ordered Zr0.25Ti0.75O2 in Pm, monoclinic | HSE06 | computed band gap 4.51 eV
ordered Ge0.5Si0.5O2 in Cmmm, orthorhombic | LDA | computed band gap 2.99 eV
Sr2PbNbO6 in P4mm | r2SCAN | computed band gap 0.00 eV
rocksalt rubidium iodide in Fm-3m, cubic, at 4.5 GPa | GW (G0W0@PBE) | computed band gap 6.32 eV [measured: RbI (NaCl structure, Fm-3m) at ambient pressure: band gap 6.3 eV]
muriate of potash (KCl), on the lattice of RbCl | LDA | computed band gap 4.62 eV [measured: unstrained KCl (phase not stated): band gap 8.5 eV (approximate, exciton absorption not clearly separated, optical absorption)]
Hf4CN3 in Cmmm, orthorhombic | rev-vdW-DF2 | computed band gap 0.00 eV
ScInAlN3 in P3m1, trigonal | PBE0 | computed band gap 3.63 eV
ZnSnO3 in R3m | HSE06 | computed band gap 1.21 eV [measured: ZnSnO3 (phase not stated): band gap 3.5 eV (1e+20 carriers per cm³)]